Computed values

Crystal, Symmetry, System, Method, Remark, Result
"Si(111), with one H on each top Si atom, then modified (added H: 5.2 per nm²)", -, "recoil ejection of SiH3 from the surface, kick along the outward normal to the group SiH3 as a whole, which has 1 Si-Si bond to the surface and whose Si lies 0.55 Å below the highest atom, 1.15 nm² cell at 0 K", HSE06 on r²SCAN geometries, the same calculation in r2SCAN missed its lab check on differences between elements' cohesive energies, frozen-atom removal energy (to take neutral SiH3 far away with every atom frozen) 2.95 eV
α-cristobalite SiO2(101) with 4.9 single silanols per nm², -, "surface O atom (bonded to H and Si, and to In of the adsorbate; donating an H bond to O; 0.1 Å below the adsorbate-free surface's top heavy atom) beside the adsorbed product of the step O-H* + InMe3 → O-InMe2* + CH4, coverage 0.61 per nm²", PBEsol ΔSCF on r²SCAN+rVV10 geometries, "its lab check passed, but had no case like this; the product may have lower forms", "core-level O 1s binding energy (from the vacuum level of the adsorbate-free surface, calibrated to one measured line) 538.97 eV; core-level O 1s binding-energy shift (relative to the substrate's own line) 1.03 eV"
gaseous MnCpF⁻, -, "septet, anion of: (cyclopentadienyl)fluoromanganese", ωB97X-D3(BJ), a ground state's spin is unsure; the ion may have a lower form, Hirshfeld charge on the Mn atom 0.04 e; Hirshfeld charge on the cyclopentadienyl ligand -0.59 e; Hirshfeld charge on the F atom -0.45 e; Hirshfeld spin population on the Mn atom 5.55; Hirshfeld spin population on the cyclopentadienyl ligand 0.31; Hirshfeld spin population on the F atom 0.14
gaseous Mo(C2H5)Cl3, -, -, ωB97M-V//ωB97X-D3(BJ), -, ground-state spin multiplicity 3
amorphous InGaZnO4 of low density (5.24 g/cm³), -, "O atom (neighbours Ga at 1.84 Å (which has 4 O), Zn at 1.88 Å (3 O), In at 2.15 Å (5 O); 2.98 Å from the defect) at an O vacancy (charge +2; the missing O was bonded to 1 In, 1 Ga and 1 Zn; nearest metals In at 2.2 Å, Zn at 2.2 Å, Ga at 2.8 Å, Zn at 3.1 Å and In at 3.5 Å)", r2SCAN meta-GGA, such values missed their lab check; a learned potential made the glass; includes a lasting rearrangement of the glass, quadrupole coupling C_Q of ¹⁷O 5.87 MHz; field-gradient asymmetry η 0.31
NiAl(110) bearing 1.1 Cl per nm² on the terrace, -, "etch step *NiCl + *Cl → NiCl2(g) (the Ni is an adatom, and takes Cl from the terrace), cell area 0.92 nm²", r²SCAN+rVV10, not checked against measurements, reaction energy (to the adsorbed product in its lowest form found) -0.23 eV
"SiHCl* -> SiH* + Cl* on δ-Ni2Si(100) with Ni termination, in the b < a < c setting", -, -, optB88-vdW//rev-vdW-DF2, the same calculation in rev-vdW-DF2 missed its lab check, activation barrier from the adsorbed reactant 0.24 eV
gas-phase reaction AlHCl2 → AlHCl + Cl, -, -, a collision-limit estimate on r²SCAN-D4//PBE0-D3(BJ) with Lindemann falloff, not checked against measurements, "log10 of an upper bound on the rate constant in s⁻¹ (300 °C, in 100 Pa of N2) -30.8"
amorphous InGaZnO_x (In/Ga/Zn molar ratio 1/3/2), -, "In atom (neighbours O at 2.09, 2.10, 2.11, 2.17 and 2.18 Å; nearest metal Zn at 2.89 Å), no defects, quench #4", r2SCAN meta-GGA, not checked against measurements; a learned potential made the glass, initial-state In 1s binding-energy shift (relative to its element's mean in the defect-free film) -0.19 eV
Ta(CH3O)2* → Ta(CH3O)* + CH3O* on Si-terminated TaSi2(10-12), -, -, harmonic transition-state theory on optB88-vdW//rev-vdW-DF2, the same calculation in rev-vdW-DF2 missed its lab check on barriers, "log10 of the forward rate constant in s⁻¹ (200 °C) 11.4; log10 of the forward rate constant in s⁻¹ (300 °C) 11.7; log10 of the forward rate constant in s⁻¹ (400 °C) 11.9; log10 of the backward rate constant in s⁻¹ (300 °C, per site at unit coverages) 10.4"
Al3Ti intermetallic, "I4/mmm, tetragonal", "Al monovacancy (V_Al), Al3Ti-type (D0_22) structure, site symmetry -4m2, multiplicity 4", PBEsol + dilute-defect thermodynamics, the same calculation in r2SCAN missed its lab check on diffusion in compounds, effective (Arrhenius) formation energy at 300 °C (stoichiometric crystal) 2.59 eV; effective (Arrhenius) formation energy at 300 °C (0.2 at.% excess Al) 2.90 eV; effective (Arrhenius) formation energy at 300 °C (0.2 at.% excess Ti) 2.27 eV
the gas-phase dissociative electron attachment e⁻ + n-C4H10 → nBu⁻ + H, -, parent molecule: butane, CCSD(T)//ωB97X-D3(BJ), not checked against measurements, thermochemical threshold energy at 0 K 4.28 eV